Computed values

| crystal | theory | remark | segregation energy relative to the most stable site in bulk Ru (negative = favourable) [eV] |
|---|---|---|---|
| Co migration along the hcp Ru (10-11)[1-210] symmetric tilt GB | r²SCAN | this method missed its lab check | -0.43 |